MoReS$_{4}$, free-standing 2D crystal, uniaxial strain of +0.8% in the sheet plane, transverse to the shortest primitive vector
functional: r2SCAN
calculated band-gap energy: 0.00 eV

orthorhombic NiFe$_{4}$ [Fmmm], under biaxial strain of -1.5% in the (001) plane
functional: LDA
calculated band-gap energy: 0.00 eV

monoclinic Al$_{2}$In$_{4}$N$_{5}$Sb [Cm]
functional: PBEsol
calculated band-gap energy: 0.00 eV

monoclinic AlCuLa$_{4}$O$_{8}$ [C2/m], +2.4% biaxial strain in (010), no Poisson relaxation
functional: PBE+U
calculated band-gap energy: 1.43 eV